First-principles data

1. Ca2ZnY (P4mm): PET-OMAD-S (machine-learned potential) shear modulus (Hill average) 17.94 GPa, Young's modulus (Hill average) 44.49 GPa, elastic constant C11 55.39 GPa, elastic constant C12 12.82 GPa, elastic constant C13 19.98 GPa, elastic constant C33 41.10 GPa
2. CuF6GaLi2 (C2/m, No. 12): PBEsol+D3(BJ) (remark: doubtful: the cell is unstable against strain in DFT) shear modulus (Hill average) 20.69 GPa, Young's modulus (Hill average) 54.58 GPa, Poisson's ratio (Hill average) 0.319, longitudinal speed of sound in a polycrystal 4.473 km/s, transverse speed of sound in a polycrystal 2.306 km/s, elastic Debye temperature 344.1 K